Calculated properties

vdW-DF2 gives monoclinic Ag2CdGeSe3Te (Cm, #8) a volume per atom of 31.6 Å^3/atom.
DFT (LDA) predicts that ScAgTe2 (P3m1) has a volume per atom of 26.9 Å^3/atom.